Computed values

- a free-standing (001) film of 6 cation layers cut from monoclinic (P21/c) Hf0.5Zr0.5O2, Hf and Zr in alternate planes, with 2 × (O added as a peroxide) on each face per 27 Å² cell: HSE06 on r2SCAN+rVV10 geometries (remark: not checked against measurements) surface energy (mean of both faces, relative to the crystal and free O2 at 0 K) 2.07 J/m2, energy relative to the bulk monoclinic (P21/c) phase and free O2 at 0 K 572.5 meV per cation, energy of the crystal that it was cut from relative to the bulk monoclinic (P21/c) phase 0.1 meV per cation, energy change from the bare film (per O added as a peroxide, taking up O2, negative if favorable) 0.438 eV, magnitude of the difference between its faces' vacuum levels 0.03 eV, change in ionisation energy from the bare film (from the bulk band edge, mean of both faces) 1.26 eV
- substrate-free ZrO$_{2}$ film 5 cation layers thick, cut parallel to the (211) plane of the antipolar Pbca crystal, hkl for a 10.1 × 5.3 × 5.1 Å cell, adsorbate-free, in-plane cell optimized, areas quoted as cleaved: r2SCAN+rVV10 (remark: not checked against measurements) surface energy (mean of both faces) 1.44 J/m2, energy relative to the bulk monoclinic (P21/c) phase 430.2 meV per cation, energy of the crystal that it was cut from relative to the bulk monoclinic (P21/c) phase 21.0 meV per cation, magnitude of the difference between its faces' vacuum levels 0.00 eV